According to r²SCAN+rVV10 on rev-vdW-DF2 geometries, an ordered monolayer of the thiol C11H24OS (R-SH → RS* + H*, R = 11-hydroxyundecyl, H* on a surface anion) on unfunctionalized GaN(10-10) (remark: this kind of calculation missed its lab check) has a coverage Γ of lowest E per molecule (tested at 2.43, 3.04 and 4.06) of 4.06 molecules/nm².

According to HSE, an O vacancy decorated with 2 H atoms in the interfacial region of orthorhombic Hf0.5Zr0.5O2(100) on amorphous SiO2 (depth in a-SiO2 = 1.9 Å, relative to interface 1) (remark: one site in one model; the defect moves or rebonds away from this site; a nearby site is lower; a lower state of another sort isn't counted; the passivant doesn't stay bonded at the defect; not checked against measurements) has a binding energy (positive if bound) relative to 2 separate atoms of interstitial H 2.8 Å into the amorphous SiO2 (Fermi level at the VBM of orthorhombic Hf0.5Zr0.5O2) of 0.05 eV.

According to LAK with a full core hole on r²SCAN geometries, an O atom (neighbours Ga at 1.85 Å (which has 5 O), Ga at 1.88 Å (5 O), Ga at 1.94 Å (4 O); 2.62 Å from the defect) at an O vacancy (charge 0; the missing O was bonded to 3 Ga; nearest metals Ga at 1.5 Å, Ga at 1.6 Å, Ga at 2.1 Å, Ga at 3.3 Å and Ga at 3.4 Å) in amorphous ternary oxide containing indium and gallium in a mole ratio of 1 to 5 (broadened by 1 eV, energy scale aligned to the experimental peak of ZnO) (remark: not checked against measurements; a learned potential made the glass) has a σ_peak (O K-edge absorption, 1st of 5 peaks) of 0.86 Mb, a σ_peak (O K-edge, 2nd of 5 peaks) of 1.08 Mb, a maximum cross-section of the 3rd of 5 peaks in the O K-edge absorption spectrum of 0.61 Mb, an oxygen K-edge X-ray absorption cross section at peak 4 of 5 of 0.55 Mb and an oxygen K-edge X-ray absorption cross section at peak 5 of 5 of 0.59 Mb.

According to RPBE on r²SCAN+rVV10 geometries, a zero-bias junction of FE Hf0.5Zr0.5O2(001) (Pca2_1) with Ti-terminated TiN(111) on both sides (8 cation planes thick, ordered alloy, rock-salt TiN strained to fit the film, abrupt single-domain model, polarization counted from cubic fluorite, with Pt in place of the metal of the electrode's first plane at its top interface) (remark: not checked against measurements; an electrode reconstructed) has an up-minus-down polarization difference in n-type SBH, averaged over both electrodes of 0.36 eV and an energy difference between polarization states (up minus down) of -1.72 J/m^2.

According to ωB97M-V without VV10//ωB97X-D3(BJ), gaseous SeMe(NEt2) (name: (diethylamido)(methyl)selenium) (remark: not checked against measurements) has an average static electronic dipole polarizability of 15.0 Å3.

According to PBE0-D3(BJ)//ωB97X-D3(BJ), the gas-phase abstraction Pt(MeCp)(CH3)3 + O → Pt(MeCp)(CH2)(CH3)2 + OH (remark: the same calculation in ωB97M-V missed its lab check on transition metals' reaction enthalpies) has an enthalpy change from reactants to products at 298 K of -20.7 kJ/mol.

According to LAK with a full core hole on r²SCAN geometries, an O atom (of a hydroxyl; neighbours In at 2.20 Å (which has 6 O), In at 2.21 Å (6 O), In at 2.38 Å (5 O); H at 0.967 Å; 0.97 Å from the defect) at interstitial H (charge +1; as a hydroxyl; nearest metals In at 2.6 Å, In at 2.7 Å, In at 2.7 Å, In at 3.0 Å and In at 3.1 Å) in amorphous multicomponent oxide with In, Ga and Zn cations in a mole ratio of 4:1:1 (remark: such values missed their lab check; a learned potential made the glass) has an O K-edge XAS onset shift vs. the same atom in the defect-free structure of 1.54 eV and an O K-edge NEXAFS centroid shift referenced to the same atom without the defect of 0.91 eV.

At the PBE0-D3(BJ)/SMD//B3LYP-D4 level, the wet-etch step in which aqueous OH⁻ breaks the Ge-O bond of the GeO2 cluster model Ge(OH)3-OGe(OH)3 (etchant 1 mol dm⁻³, 1 additional explicit solvent water, associative mechanism) (remark: this method missed its lab check; with so few waters the separated reactants lie too high, so the etchant seems too reactive) shows a ΔG of the reactant complex vs. separated reactants (25 °C) of -53.5 kJ/mol, a Gibbs free energy of the first transition state (Ge-O bond formation and H transfer) relative to the separated reactants at 25 °C of -29.0 kJ/mol, a free energy of the adduct intermediate relative to the isolated reactants at 25 °C of -54.7 kJ/mol, a ΔG_TS2 relative to the free reactants (Ge-O breaking, T = 25 °C) of -21.7 kJ/mol and a ΔGPC relative to isolated reactants (T = 25 °C) of -48.7 kJ/mol.

According to r²SCAN, an O atom (neighbours Ga at 1.81 Å (which has 4 O), In at 2.11 Å (5 O), In at 2.16 Å (6 O)) in amorphous multicomponent oxide with In, Ga and Zn cations in a mole ratio of 3:2:1 (melt-quench model no. 3, without defects) (remark: not checked against measurements; a learned potential made the glass) has an initial-state oxygen 1s core-electron binding energy minus its mean value in the film without defects of -0.13 eV.

At the rev-vdW-DF2//r²SCAN+rVV10 level, trisilylamine adsorbed on bare β-Si3N4(0001) (coverage 0.67 per nm², reacted: split into Si3NH6 (on N and Si) and 3 × H (on Si), 3 Si-H bonds opened) (remark: not checked against measurements; the surface is metastable, as it has a lower form; other products may be lower) shows a reactive adsorption energy relative to the gas-phase molecule (negative = exothermic) of -7.80 eV.

At the rev-vdW-DF2 level, adsorbed SiH3CH3 on a CoSi(100) surface terminated by cobalt and silicon and already carrying 2.6 acetylacetonate ligands per square nanometer (1.56 nm² cell, acac: acetylacetonate) shows a carbon–hydrogen bond length in the adsorbate of 1.10 Å, a carbon–silicon bond length in the adsorbate of 1.87 Å and a largest Si-H bond length inside the adsorbate of 1.50 Å.

According to binary-encounter-Bethe (BEB) theory on G0W0 levels//ωB97X-D3(BJ), gaseous Se(NEtMe)(OH) (name: (ethylmethylamido)(hydroxo)selenium) (remark: not checked against measurements) has a total ionisation cross section σ_ion for 70 eV electrons of 17.6 Å², a total ionisation cross section σ_ion for 100 eV electrons of 17.1 Å², a total ionisation cross section σ_ion for 200 eV electrons of 13.5 Å², a total ionisation cross section σ_ion for 500 eV electrons of 7.91 Å² and a total ionisation cross section σ_ion for 1000 eV electrons of 4.79 Å².

At the HSE level, a vacant oxygen site near the boundary between (11-20)-oriented ZnO and its amorphous Al2O3 overlayer (depth 2.4 Å in ZnO from interface 2, 4 Zn nearest neighbours) (remark: one site in one model) shows a M_tot (spin) for charge state 0 of 0.00 Bohr magnetons and a shortest Zn···Zn separation across the vacancy, charge state 0 of 2.70 Å.

At the r²SCAN+rVV10 level, wurtzite GaN with Be on 16.7% of the cation sites and Hf on 16.7% of the cation sites (stress-free, one quasi-random Ga32Be8Hf8N48 cell, lowest unconstrained path found for polarization reversal in 48 formula units) shows a volume per cation at the transition state of 22.95 Å3, a (c/a)_TS of 1.613 and a theoretical band gap (at the transition state) of 2.34 eV.

At the RPBE on rescaled rev-vdW-DF2 geometries level, interstitial hydrogen just below the ruthenium (10-11) surface (H adlayer at 15.1 at./nm² (10 at./cell), most weakly held atom buried at its energetically preferred site no more than 2.15 Å down, rest of the layer still on the surface) (remark: the same calculation in rev-vdW-DF2 missed its lab check on pure metals) shows an energy relative to the adsorbed state H* of 0.79 eV.

According to DD-PBE0, F on O's site in amorphous In-Ga-Zn oxide (In:Ga:Zn = 1:2:1) (at an O site originally bonded to Zn at 1.87 Å, Zn at 1.91 Å, In at 1.99 Å) (remark: a learned potential made the glass; not checked against measurements; one site in one model) has a Fermi level, counted upwards from the conduction band minimum, at which the ion takes two electrons and parts into a neutral O vacancy and a distant ion (charge +1) of -0.36 eV.

At the HSE06 on r²SCAN geometries level, an O atom (bonded to 2 Ga and 1 Zn at 1.80 to 1.99 Å) (the lower in coupling of 2 such) in amorphous Ga-Zn oxide (Ga:Zn = 2:1) (defect-free, quenched sample 3) (remark: such values missed their lab check; a learned potential made the glass) shows a ¹⁷O C_Q of -5.16 MHz.

At the DD-RSH-CAM level, interstitial platinum in rhombohedral Bi2Se3 (remark: a lower state may be missing; spin-orbit coupling matters here, and is left out; less sure for a partly filled d or f shell; a charge may not be stable; this method missed its lab check) shows a transition level (4+/3+) above Ev of 0.01 eV, a transition level (4+/3+) below Ec of 0.73 eV, a triple donor level (3+/2+) above Ev of 0.07 eV and a triple donor level (3+/2+) below Ec of 0.68 eV.

According to HISS, a Si vacancy near the interface of SiO2 on the polar faces of 4H-SiC (model 4) (6.4 Å from the SiO2/4H-SiC(000-1) interface (C face, interface 2), on the SiC side, site bonded to 4 C) (remark: one site in one model; the defect moves or rebonds away from this site; a broken-symmetry spin state; the same calculation in HSE06 missed its lab check) has a +1/0 trap level above the valence band edge of 4H-SiC of 2.30 eV and a 0/-1 trap level above the valence band edge of 4H-SiC of 2.10 eV.

At the LAK ΔSCF on r²SCAN geometries level, a Zn atom (with a share of the trapped electrons; neighbours O at 1.95, 2.02 and 2.03 Å; nearest metal Ga at 2.53 Å; 1.72 Å from the defect) at an O vacancy (charge 0; the missing O was bonded to 1 Ga and 3 Zn; nearest metals Ga at 1.6 Å, Zn at 1.7 Å, Zn at 1.9 Å, Zn at 2.4 Å and Zn at 3.4 Å) in amorphous In-Ga-Zn oxide (In:Ga:Zn = 2:1:3) (remark: not checked against measurements; a learned potential made the glass) shows a Zn 2p binding energy relative to the average for zinc in the defect-free film of -0.19 eV.

At the r²SCAN level, Cu substituting for W at the coincidence interface of tetragonal WSi2(110) with Si-terminated 3C-SiC(111) (most stable site, one solute atom per 0.71 nm², matched at 4:9 surface cells, rotated by 0.2°, SiC strained by -1.7% and -2.5%) (remark: an idealized interface, with no sites tried inside the SiC) shows a minimum Cu-Si distance from the solute of 2.45 Å, a minimum Cu-W distance from the solute of 3.09 Å, a minimum Cu-C distance from the solute of 3.35 Å, a Bader charge of solute Cu of -0.12 e and a V_Voronoi of the Cu solute of 14.4 Å3.

At the RPBE//rev-vdW-DF2 level, the decomposition of surface-bound CO2 to surface-bound CO and O on Si-terminated ZrSi2(021) (c < a < b) shows an Ea from the adsorbed reactant of 0.37 eV and a transition-state energy referenced to the vapour-phase reactant of 0.47 eV.

At the optB88-vdW on rev-vdW-DF2 geometries level, an ordered monolayer of the carboxylic acid C12H24O2 (R-COOH → RCOO* + H*, R = undecyl, H* on a surface anion) on clean wurtzite ZnO(10-10) slab (coverage 2.98 molecules nm⁻², 1 per surface cell) (remark: this kind of calculation missed its lab check; such changes were mostly too negative) shows a work function shift relative to the uncoated surface, from the vacuum potential step in the absence of band bending of -0.70 eV.

According to r²SCAN, an H atom (neighbours Ga at 1.56 Å (which has 3 O), Ga at 2.17 Å (5 O); nearest O at 2.47 and 2.60 Å) at an O vacancy holding one H (charge 0; as H on metal; the missing O was bonded to 4 Ga; nearest metals Ga at 1.7 Å, Ga at 2.2 Å, Ga at 2.2 Å, Ga at 2.3 Å and Ga at 3.4 Å) in Ga2O3 (amorphous) (remark: not checked against measurements; a learned potential made the glass; this form is never the stable one in HSE06) has an isotropic hyperfine coupling a_iso(¹H) of 42.1 MHz, a smallest-magnitude principal value of the ¹H hyperfine tensor of 35.4 MHz, a principal ¹H hyperfine coupling constant of intermediate magnitude of 36.1 MHz and a principal hyperfine parameter Aii of ¹H (largest in magnitude) of 54.7 MHz.

According to r²SCAN, an O atom (bonded to 4 In; to 3 In without the defect; 3.09 Å from the defect) at interstitial H (charge -1; as H on metal; nearest metals Zn at 1.7 Å, In at 1.9 Å, Zn at 2.9 Å, Zn at 3.3 Å and Zn at 3.4 Å) in amorphous ternary oxide containing indium and zinc in a mole ratio of 1 to 1 (remark: not checked against measurements; a learned potential made the glass; usually not the lowest form at this charge; includes a lasting rearrangement of the glass; without the cell's charged background, about 0.2 eV higher per unit of positive charge; with the core hole its sign may differ) has an initial-state oxygen 1s core-electron binding energy minus its mean value in the film without defects of 0.18 eV and an O 1s BE shift (initial state only, same atom, defective minus pristine) of -0.03 eV.

According to HSE06 (partly with r²SCAN force constants) + T-matrix and Boltzmann transport, antimony substituting for magnesium in MgO (magnesium oxide) in Fm-3m (q = -1, defect density 1×10²⁰ cm⁻³, without phonon-carrier scattering) (remark: the same calculation in r2SCAN missed its lab check on dopants that give free carriers; may not be converged in the phonon mesh) has a κL (300 K, defect mass perturbation only) of 44.2 W/mK.

According to detailed balance with unit sticking on r²SCAN+rVV10//rev-vdW-DF2, 1,5-COD adsorbate on Rh(100) (cod: 1,5-cyclooctadiene) (remark: the same calculation in rev-vdW-DF2 missed its lab check on binding energies) has a log10 k_des (s⁻¹) at 200 °C of -12.2, a log10 k_des (s⁻¹) at 300 °C of -6.9 and a log10 k_des (s⁻¹) at 400 °C of -3.2.

At the r²SCAN level, an In atom (with a share of the trapped electrons; neighbours O at 2.09, 2.14 and 2.15 Å; nearest metal Ga at 2.60 Å; 1.66 Å from the defect) at an O vacancy with one H 2.1 Å away (charge -1; as H on metal; the missing O was bonded to 3 Ga; the metals nearest to the vacant site are Ga at 1.7 Å, In at 1.7 Å, Ga at 2.7 Å, Ga at 3.3 Å and Ga at 3.4 Å) in amorphous ternary oxide containing indium and gallium in a mole ratio of 1 to 1 (remark: a learned potential made the glass; metals trap two of the electrons, and in HSE06 such forms are almost never as stable as charge +1; includes a lasting rearrangement of the glass) shows a change in s-orbital occupation in the atomic sphere relative to the same atom in the defect-free structure of 0.11.

According to r²SCAN+rVV10, the reaction O-H* + O-SiCl3* → (O)2SiCl2* + HCl (later ligand exchange; following O-H* + SiCl4 → O-SiCl3* + HCl; the grafted Si is bonded to one O of the surface) on OH-terminated α-cristobalite SiO2(101), 4.9 single SiOH/nm² (in-plane supercell area 1.63 nm²) (remark: this method missed its lab check on barriers) has an energy barrier of 1.43 eV and an energy barrier of the reverse surface reaction, from adsorbed products of 1.50 eV.

At the LDA level, antipolar orthorhombic (Pbca) ZrO2 with N on 3.12% of the anion sites and compensating vacancies on 1.56% of the O sites (clamped to the polar phase's (001) plane at -2% biaxial strain, in its own lowest orientation, Zr32O61N2 cell) (remark: not checked against measurements) shows an energy above the polar Pca2_1 film of -42.2 meV per formula unit.

At the rev-vdW-DF2 + harmonic transition-state theory level, outward diffusion of H at the Al/Ru-terminated RuAl(110) surface (the most weakly bound atom of an adsorbed layer of 10.5 H atoms/nm² (8 per cell), with the others left on the surface, from its most stable site 2.15 to 4.3 Å deep to that up to 2.15 Å deep, no tunneling) (remark: not checked against measurements) shows a log₁₀ k (T = 200 °C, k in s⁻¹) of 11.5, a log₁₀ k (T = 300 °C, k in s⁻¹) of 11.8 and a log₁₀ k (T = 400 °C, k in s⁻¹) of 12.0.

According to transition-state theory on RPBE with PBEsol's prefactor, a single In atom adsorbed at an A-type, square-microfaceted step of Pd(111) (remark: the same calculation in r2SCAN+rVV10 missed its lab check on barriers; the slab's magnetism may be an artefact) has a single-path rate of adatom descent at the step via the hopping mechanism at 25 °C of 2.4e+07 s⁻¹, a single-path rate of adatom descent at the step via the hopping mechanism at 100 °C of 2.2e+08 s⁻¹, a single-path rate of adatom descent at the step via the hopping mechanism at 250 °C of 2.7e+09 s⁻¹ and a single-path rate of adatom descent at the step via the hopping mechanism at 400 °C of 1.1e+10 s⁻¹.